We ran r2SCAN molecular dynamics on the recoil ejection of N from the surface of bare cubic TaN(100) (kick 25° from the outward normal at a random open azimuth to the N atom, which has 5 N-Ta bonds to the surface and is outermost, 0.77 nm² cell at 0 K, one trajectory after a recoil of 10.02 eV) and found that its N restoring force (t = 5.43 fs) is 2.04 eV/Å, its N restoring force (t = 10.38 fs) is 3.84 eV/Å, its N restoring force (t = 15.91 fs) is 4.51 eV/Å, its N restoring force (t = 23.6 fs) is 3.17 eV/Å, its N restoring force (t = 35.5 fs) is 1.47 eV/Å and its N restoring force (t = 50.67 fs) is 0.71 eV/Å. When the recoil ejection of N from the surface of pristine (10-10) facet of GaN (N sitting 0.91 Å below the top atom, 4-fold coordinated to substrate Ga, one run after a 9.16 eV kick straight out along the normal, lateral cell area 0.99 nm², 0 K) is calculated with r2SCAN molecular dynamics, the N restoring force (t = 55.15 fs) is 0.61 eV/Å, the N restoring force (t = 74.76 fs) is 0.37 eV/Å and the N restoring force (t = 97.22 fs) is 0.20 eV/Å.